With HSE06, we obtain for V3PO7 (No. 160) (120-degree spin ordering) a computed smallest direct gap of 3.422 eV, a largest spin moment on one atom of 1.825 μB and an energy relative to the parallel start of 14.27 meV per V atom.

Calculations on ordered BeS0.5Se0.5 (No. 122) (-3% (100) biaxial strain) with DD-RSH-CAM yield a computed smallest direct gap of 3.772 eV.

With HSE06, we obtain for Mo2O2ICl7 (No. 1) a computed smallest direct gap of 1.260 eV.

Calculations on PbSnMgTe3 (No. 44) (+3% (100) biaxial strain) with GW (G₀W₀@HSE06) yield a computed smallest direct gap of 1.306 eV.

With mBJ, we obtain for wurtzite-derived ZnSiN2 (+4.5% shear, axes [001] and [100]) a computed smallest direct gap of 4.713 eV.

With DD-PBE0, we obtain for MgSnF6 (R-3) a computed smallest direct gap of 11.60 eV.

With HSE06, we obtain for MgHgZn2S3Se (Cm) a computed smallest direct gap of 2.125 eV and a hole mass (harmonic mean over directions) of 0.418 m_e.

With SCC-DFTB+LJ (tight binding), we obtain for C22H18O2 (No. 2) (under an applied pressure of 3 GPa) a computed smallest direct gap of 2.443 eV.